{"compound": "an isolated pair of neutral Cr and Ni atoms", "system": "lowest electronic state found, classical scattering by the repulsive part of the potential, by centre-of-mass energy", "method": "scalar-relativistic PBE0", "remark": "not checked against measurements", "diffusion cross section at 100 eV [Å²]": 3.04, "diffusion cross section at 300 eV [Å²]": 1.88, "diffusion cross section at 1000 eV [Å²]": 1.02, "diffusion cross section at 3000 eV [Å²]": 0.541}
{"compound": "an isolated pair of neutral Cl and Br atoms", "system": "lowest electronic state found, classical scattering by the repulsive part of the potential, by centre-of-mass energy", "method": "scalar-relativistic CCSD(T)", "remark": "not checked against measurements", "diffusion cross section at 100 eV [Å²]": 3.90, "diffusion cross section at 300 eV [Å²]": 2.31, "diffusion cross section at 1000 eV [Å²]": 1.11}